DFT results

Within r²SCAN, CuGa5Mg (space group P4/mmm) is found to have an average Bader volume per Mg atom of 6.0 Å³, an average Bader volume per Cu atom of 14.4 Å³ and an average Bader volume per Ga atom of 19.8 Å³. Al2CaCu4Zr (space group P-6m2) was studied in r²SCAN, where its imaginary dielectric function ε_2 (interband only) at 0.5 eV equals 37, its imaginary dielectric function ε_2 (interband only) at 0.75 eV equals 35, its imaginary dielectric function ε_2 (interband only) at 1 eV equals 21, its imaginary dielectric function ε_2 (interband only) at 1.25 eV equals 17, its imaginary dielectric function ε_2 (interband only) at 1.5 eV equals 17 and its imaginary dielectric function ε_2 (interband only) at 2 eV equals 18. Br4KLiRb2 (space group Imma) was studied in HSE, where its calculated E_gap equals 5.36 eV. The 193Ir Mössbauer spectrum of IrTaV2 (space group P42/mmc) was studied in r²SCAN, where its iridium isomer shift referenced to metallic iridium equals 2.01 mm/s. Cl4LiTi (space group P2/m) was studied in r²SCAN+U+rVV10, where its ΔH_f equals -1.96 eV per atom. Within r²SCAN, Er3Ga2 (space group I4/mcm) is found to have a smallest gallium–gallium separation d_min of 2.75 angstrom and a minimum Er–Ga interatomic distance of 2.87 angstrom. Within r²SCAN, Ce2Li3NpSe6 (space group C2/m) is found to have a volume of 25.2 Å³ per atom. Within r²SCAN+rVV10, PTe2V2 (space group R-3m) is found to have a volume of 21.3 Å³ per atom.